First-principles data

rev-vdW-DF2 run on Al(N(CH3)2)Cp adsorbed on Al-terminated Al3Ta(110) finished: shortest bond from adsorbate Al to surface Ta = 2.63 Å, shortest bond from adsorbate Al to surface Al = 2.73 Å, shortest bond from adsorbate N to surface Al = 2.04 Å, Al-N bond length within the adsorbate = 1.97 Å, C-N bond length within the adsorbate = 1.48 Å, longest Al-C bond length within the adsorbate = 2.52 Å